Compound & Space group & Case & Method & Result \\
\hline
LiSr$_4$Mg & No. 97 & zinc atom occupying a lithium lattice site (Zn$_\text{Li}$), 1 out of 4 & GGA-PBEsol & D(E) averaged from about 0.4 eV below to about 0.4 eV above E$_F$ 1.127 states/eV per atom \\
CoRhAg$_2$Cu$_4$ & No. 129 & - & GGA-PBEsol & D(E) averaged from about 0.4 eV below to about 0.4 eV above E$_F$ 0.858 states/eV per atom; DOS spin polarization near E$_F$ -47.70 %; maximum site-projected spin moment 1.601 μ_B \\
lautite (CuAsS) & - & neutral native arsenic interstitial (As$_\text{i}$), supercell of 24 atoms & GGA-PBE & D(E) averaged from about 0.4 eV below to about 0.4 eV above E$_F$ 0.162 states/eV per atom \\
WGeSi & I4mm & Sb substituting for Ge, 1 in 9 & GGA-PBE & D(E) averaged from about 0.4 eV below to about 0.4 eV above E$_F$ 0.221 states/eV per atom \\
CoNiGeSi & No. 25 & - & DFT-LDA & D(E) averaged from about 0.4 eV below to about 0.4 eV above E$_F$ 0.539 states/eV per atom \\
B20 NiSi & No. 198 & - & PW91 & D(E) averaged from about 0.4 eV below to about 0.4 eV above E$_F$ 0.379 states/eV per atom \\
LaRu$_2$Si$_2$ & No. 139 & antimony atom occupying a silicon lattice site (Sb$_\text{Si}$), Sb doping level: 10% & rev-vdW-DF2 & D(E) averaged from about 0.4 eV below to about 0.4 eV above E$_F$ 0.470 states/eV per atom \\
Li4Mg3Cd & R-3m & neutral Li vacancy (next to 1 Cd, 6 Li and 7 Mg), 32-atom cell & DFT-LDA & D(E) averaged from about 0.4 eV below to about 0.4 eV above E$_F$ 0.377 states/eV per atom \\